Calculated properties

## (01-12) InF3, ligand transfer F* + Al(C2H5)3 → C2H5* + AlF(C2H5)2, which hands C2H5 to a top In atom (originally bonded to 6 F), 1.17 nm² cell
r2SCAN+rVV10 results
d(C–In) of the new bond in the product: 2.16 Å